We ran HSE06 on r²SCAN geometries on an O atom (bonded to 2 In, 1 Ga and 1 Zn at 1.98 to 2.27 Å) in amorphous InGaZnO_x (In/Ga/Zn molar ratio 3/1/1) (undefected host, quenched structure no. 2) (remark: such values missed their lab check; a learned potential made the glass) and found that its C_Q(¹⁷O) is 1.97 MHz. When atomic F overlayer on the Al-Ir co-terminated (110) face of IrAl (1.02 nm² of surface per periodic cell) is calculated with rev-vdW-DF2 (remark: not checked against measurements; the surface itself rearranges; may be far too high, as forms that rebuild the surface were set aside), the average formation energy per adsorbate at a coverage of 11.7 nm⁻², relative to gas-phase F2 is -3.44 eV and the average formation energy per adsorbate at a coverage of 13.7 nm⁻², relative to gas-phase F2 is -3.45 eV. We ran optB88-vdW//r²SCAN+rVV10 on the reaction [C4H12NSi]* + Ru(C6H6)(chd) → [C4H12NSi]Ru(C6H6)* + chd (Ru(C6H6)(chd) = (benzene)(1,3-cyclohexadiene)ruthenium) at a full inhibitor layer of bis(dimethylamino)dimethylsilane (bound by SiMe2(NMe2)2 + H* → SiC4H12N* + C2H7N; 2.1 per nm²) on amorphous SiO2 with 4.1 OH/nm² (cell footprint 1.45 nm²) (remark: not checked against measurements; from a constrained structure, not a true saddle; one patch of a glass that a learned potential made; the slab has a lower form; the true top may be higher) and found that its apparent activation energy relative to the separated reactants is 2.19 eV and its barrier height measured from the adsorbed state is 3.22 eV. We ran LAK on r²SCAN geometries on an H atom (neighbours Ga at 1.63 Å (which has 3 O), In at 1.90 Å (4 O); nearest O at 2.64 and 2.70 Å) at an O vacancy holding one H (charge -1; as H on metal; the missing O was bonded to 1 In and 2 Ga; nearest metals Ga at 1.6 Å, In at 2.1 Å, Ga at 2.5 Å, Zn at 3.4 Å and In at 3.5 Å) in reduced-density amorphous InGaZnO4 (ρ = 5.53 g cm⁻³) (remark: such values missed their lab check, which had only other elements; a learned potential made the glass; metals trap two of the electrons, and in HSE06 such forms are almost never as stable as charge +1; includes a lasting rearrangement of the glass) and found that its electric quadrupole coupling constant C_Q of the ²H nucleus is 0.092 MHz and its quadrupolar asymmetry parameter ηQ is 0.16. We ran PBE0-D3(BJ)/SMD//B3LYP-D4 on the scission by aqueous HF2⁻ of the Ta–N bond in a TaO(OH)2-NHTaO(OH)2 cluster modeling the oxidized surface of tantalum nitride (explicit solvation by 3 further H2O, 1 mol dm⁻³ etchant, mechanism in which the metal first coordinates the new ligand) (remark: this method missed its lab check; the change with temperature is unreliable; the metal has fewer neighbors than in many solids, so may react far more easily than its film; the metal may hold too few waters; ωB97M-V's barriers on metals are below measured ones; forms with a further bridge, which can be much lower, were left out) and found that its log10 of the pseudo-first-order Eyring rate constant per bond in s⁻¹ at 80 °C and 1 mol/L etchant is 7.5. We ran r²SCAN+rVV10 on a (001)-oriented SrTiO3/CaHfO3 perovskite superlattice (Pc phase at zero stress, repeating sequence of 1 and 1 cation layers) (remark: not checked against measurements) and found that its O-projected weight of the valence band edge is 0.94, its CBM Ti fraction is 0.87 and its CBM O fraction is 0.10. When NH3(ads) → NH2(ads) + H(ads) on Mo(110) at an O precoverage of 8.0 nm⁻² (1.12 nm² of surface per periodic cell) is calculated with harmonic transition-state theory on RPBE//rev-vdW-DF2, the log10(k1/s⁻¹), forward step, T = 200 °C is 2.1, the log10(k1/s⁻¹), forward step, T = 300 °C is 3.9, the log10(k1/s⁻¹), forward step, T = 400 °C is 5.1 and the log10 of the site-normalized backward rate constant in s⁻¹ at unit coverages, 300 °C is 2.7. We ran scalar-relativistic MP2 on the isolated neutral Co–Hf diatomic system (zero of energy at infinitely separated atoms, lowest electronic state obtained) (remark: not checked against measurements; lacks spin-orbit coupling, which matters here; less sure, as one determinant describes the pair poorly) and found that its interaction energy at a separation of 1 Å is 118.2 eV and its interaction energy at a separation of 1.1 Å is 66.63 eV.